With r2SCAN meta-GGA, we obtain for a Ge dopant on an Al site (Ge_Al) in rhombohedral Ca2PdAl3 (R-3m, No. 166) (substituted fraction x = 1/12) a lattice constant a of 5.544 Å, a lattice constant c of 13.49 Å, a mean distance from the doped site to its 6 nearest neighbours of 2.833 Å and a change in volume per atom of -0.404 %. Calculations on an In dopant on a Ga site (In_Ga) in orthorhombic Mg6ZnGa (Amm2, No. 38) (substituted fraction x = 1/8) with r2SCAN meta-GGA yield a lattice constant a of 4.900 Å, a lattice constant b of 6.329 Å, a lattice constant c of 10.47 Å, a mean distance from the doped site to its 12 nearest neighbours of 3.114 Å and a change in volume per atom of 0.656 %. With r2SCAN meta-GGA, we obtain for cubic TaNbWRu (F-43m, No. 216) a lattice constant a of 6.383 Å, a density of 14.27 g/cm³, a mean distance to the nearest neighbour of 2.764 Å and a shortest distance between two atoms of 2.764 Å. With r2SCAN meta-GGA, we obtain for Mg substituting for Zr in ZrS (P4/nmm) (5% Mg) a lattice constant a of 3.609 Å, a lattice constant c of 5.539 Å, a mean distance from the doped site to its 6 nearest neighbours of 2.565 Å and a change in volume per atom of 0.187 %. With r2SCAN meta-GGA, we obtain for Y substituting for Sc (next to 4 As and 2 Se) in Sc5As2Se2 (Cmce) (1 in 20) a lattice constant a of 13.56 Å, a lattice constant b of 7.256 Å, a lattice constant c of 7.260 Å, a mean distance from the doped site to its 6 nearest neighbours of 2.814 Å and a change in volume per atom of 1.354 %. Calculations on a Cr dopant on a Pd site (Cr_Pd) in orthorhombic lead palladium oxide (Imma, No. 74) (substituted fraction x = 1/8) with r2SCAN meta-GGA yield a lattice constant a of 5.465 Å, a lattice constant b of 9.418 Å, a lattice constant c of 4.725 Å, a mean distance from the doped site to its 4 nearest neighbours of 1.988 Å and a change in volume per atom of -0.151 %. With DFT (PBEsol), we obtain for Ga substituting for Hg (site 2 of 3) in Ag4Hg3Sn2Se9 (P1) (1 in 6) a lattice constant a of 7.352 Å, a lattice constant b of 7.374 Å, a lattice constant c of 10.44 Å, a mean distance from the doped site to its 4 nearest neighbours of 2.466 Å and a change in volume per atom of -0.754 %. Calculations on a Re dopant on a Ta site (Re_Ta) in M-gadolinium tantalate (x_Re = 25%) with DFT (PBEsol) yield a lattice constant a of 6.959 Å, a lattice constant b of 11.01 Å, a lattice constant c of 5.052 Å and a change in volume per atom of -0.369 %. With r2SCAN meta-GGA, we obtain for hexagonal MnFe3 (P6_3/mmc, No. 194) a lattice constant a of 5.299 Å, a lattice constant c of 4.289 Å, a density of 7.084 g/cm³, a mean distance to the nearest neighbour of 2.541 Å and a shortest distance between two atoms of 2.505 Å. With r2SCAN meta-GGA, we obtain for monoclinic ordered Hf1.5Zr6.5WP9 (C2, No. 5) (distant pair) a lattice constant a of 12.31 Å, a lattice constant b of 11.16 Å, a lattice constant c of 10.47 Å and a shortest distance between the two W atoms of 5.235 Å. Calculations on orthorhombic LiCe2O3H (Immm, No. 71) with DFT (PBEsol) yield a lattice constant a of 3.447 Å, a lattice constant b of 3.677 Å, a lattice constant c of 12.40 Å, a density of 7.106 g/cm³, a mean distance to the nearest neighbour of 2.036 Å and a shortest distance between two atoms of 1.723 Å. With r2SCAN meta-GGA, we obtain for Si substituting for In in Ba3In2P4 (C2/c) (1 in 8) a lattice constant a of 14.02 Å, a lattice constant b of 10.90 Å, a lattice constant c of 7.064 Å, a mean distance from the doped site to its 4 nearest neighbours of 2.326 Å and a change in volume per atom of -1.374 %.